Calculated properties

crystal	space group	method	remark	result
MgGa2SiAs4	I-42m, No. 121	r2SCAN+SOC	-	conductivity-to-relaxation-time ratio (undoped, a direction, 600 K) 7.9e-05 ×10¹⁸ per Ω m s; conductivity-to-relaxation-time ratio (undoped, a direction, 900 K) 0.0067 ×10¹⁸ per Ω m s; σc/τ (undoped, 600 K) 7e-05 ×10¹⁸ per Ω m s; σc/τ (undoped, 900 K) 0.0059 ×10¹⁸ per Ω m s
PdSnS	Pca21	r2SCAN+SOC	The undoped crystal's own electrons and holes change the coefficient by 10 μV/K or more up to 10¹⁹ per cm³ at 300 K, up to 10²⁰ at 600 K and up to 10²⁰ at 900 K, and the second set's often at heavier doping and lower temperature too. Those values, of which some even have their sign reversed, hang on the gap, and on giving electrons and holes the same relaxation time. r2SCAN usually makes a gap too narrow. HSE06 gives these bands a gap of 0.33 eV	undoped conductivity σ divided by scattering time τ at 300 K 0.13 ×10¹⁸ per Ω m s; undoped conductivity σ divided by scattering time τ at 600 K 2.0 ×10¹⁸ per Ω m s; undoped conductivity σ divided by scattering time τ at 900 K 6.3 ×10¹⁸ per Ω m s
CuCd2InS4	I-42m	r2SCAN+SOC	The undoped crystal's own electrons and holes change the coefficient by 10 μV/K or more up to 10¹⁸ per cm³ at 600 K and up to 10¹⁹ at 900 K, and the second set's often at heavier doping and lower temperature too. Those values, of which some even have their sign reversed, hang on the gap, and on giving electrons and holes the same relaxation time. r2SCAN usually makes a gap too narrow. HSE06 gives these bands a gap of 1.47 eV	undoped conductivity σ divided by scattering time τ at 600 K 0.020 ×10¹⁸ per Ω m s; undoped conductivity σ divided by scattering time τ at 900 K 0.25 ×10¹⁸ per Ω m s
cadmium phosphide (CdP2)	I4_122, No. 98	HSE06+SOC	-	undoped conductivity σ divided by scattering time τ at 900 K 0.0016 ×10¹⁸ per Ω m s
Ag2HgGeTe2Se2	Fmm2	r2SCAN+SOC	The undoped crystal's own electrons and holes change the coefficient by 10 μV/K or more up to 10¹⁹ per cm³ at 300 K, up to 10²⁰ at 600 K and up to 10²⁰ at 900 K, and the second set's often at heavier doping and lower temperature too. Those values, of which some even have their sign reversed, hang on the overlap, and on giving electrons and holes the same relaxation time. r2SCAN can close a real gap. HSE06 gives these bands a gap of 0.20 eV	σc/τ (undoped, 300 K) 0.52 ×10¹⁸ per Ω m s; σc/τ (undoped, 600 K) 2.0 ×10¹⁸ per Ω m s; σc/τ (undoped, 900 K) 4.1 ×10¹⁸ per Ω m s
calcium hafnium zirconium nitride (Ca3HfZr2N6)	C2/m, No. 12	r2SCAN+SOC	The undoped crystal's own electrons and holes change the coefficient by 10 μV/K or more up to 10¹⁸ per cm³ at 900 K, and the second set's often at heavier doping and lower temperature too. Those values hang on the gap, and on giving electrons and holes the same relaxation time. r2SCAN usually makes a gap too narrow. HSE06 gives these bands a gap of 1.38 eV	undoped conductivity σ divided by scattering time τ at 600 K 0.0026 ×10¹⁸ per Ω m s; undoped conductivity σ divided by scattering time τ at 900 K 0.068 ×10¹⁸ per Ω m s
barium copper scandium selenide (BaCuScSe3)	Cmcm, No. 63	HSE06+SOC	-	undoped conductivity σ divided by scattering time τ at 900 K 0.00088 ×10¹⁸ per Ω m s
Nb3TeCl7	P-3m1, No. 164	HSE06+SOC	The electrons are so heavy that they may hop rather than move in bands, which the calculation assumes	conductivity-to-relaxation-time ratio (undoped, a direction, 900 K) 0.00059 ×10¹⁸ per Ω m s; σc/τ (undoped, 900 K) 0.00019 ×10¹⁸ per Ω m s